Simulation summary

- α-cristobalite SiO2(101) with 4.9 single silanols per nm², reaction O-Sn(NMe2)3* + H2S → O-Sn(NMe2)2(SH)* + HNMe2 (co-reactant's ligand exchange; following O-H* + Sn(NMe2)4 → O-Sn(NMe2)3* + HNMe2; the grafted Sn is bonded to one O of the surface), 1.63 nm² cell: transition-state theory on HSE06-D3(BJ)//r2SCAN+rVV10 with a ωB97M-V cluster correction (remark: r2SCAN+rVV10 missed its lab check on barriers) decadic logarithm of the rate of passage over the barrier (s⁻¹ per empty site) starting from gas at 1 Torr and 100 °C 3.3, decadic logarithm of the rate of passage over the barrier (s⁻¹ per empty site) starting from gas at 1 Torr and 200 °C 2.9, decadic logarithm of the rate of passage over the barrier (s⁻¹ per empty site) starting from gas at 1 Torr and 300 °C 2.6, decadic logarithm of the rate of passage over the barrier (s⁻¹ per empty site) starting from gas at 1 Torr and 400 °C 2.4, log10(k/s⁻¹) for barrier crossing from an intermediate at 100 °C 9.2, log10(k/s⁻¹) for barrier crossing from an intermediate at 200 °C 9.9